Simulation summary

Within HISS, an O vacancy with added F near the interface of monoclinic HfO2(001) on amorphous SiO2 (1.5 Å into the monoclinic HfO2 from interface 1) (remark: one site in one model; a metastable level in HSE06; the same calculation in HSE06 missed its lab check) is found to have a CTL (+1/0) relative to the m-HfO$_{2}$ VBM of 5.82 eV and a CTL (0/-1) relative to the m-HfO$_{2}$ VBM of 5.46 eV.